{"compound": "AuNb₃Ta₂", "space_group": "Cmmm, No. 65", "method": "DFT-HSE06", "θ_D from the mean sound velocity [K]": 268.1}
{"compound": "C₅H₅FIN", "space_group": "P2₁/m, No. 11", "method": "PET-OMAD-S+D3(BJ) (machine-learned potential)", "volume [Å3/atom]": 13.0}
{"compound": "V₃S₃Se₂Te", "space_group": "P3m1, No. 156", "method": "r2SCAN+D3(BJ)", "density of states N(E) averaged over approximately E_F ± 0.2 eV [states/eV per atom]": 0.228, "DOS spin polarization near E_F [%]": -18.43, "highest spin moment of any atom [μ_B]": 1.106}
{"compound": "CrP2Se6", "space_group": "R3", "system": "+3% biaxial strain in the (0001) plane", "method": "r2SCAN+rVV10", "density of states N(E) averaged over approximately E_F ± 0.2 eV [states/eV per atom]": 0.501, "DOS spin polarization near E_F [%]": 90.13, "highest spin moment of any atom [μ_B]": 2.941, "strain energy per atom [meV atom⁻¹]": 11.37, "mean in-plane normal stress in the tension-positive convention [GPa]": 2.363}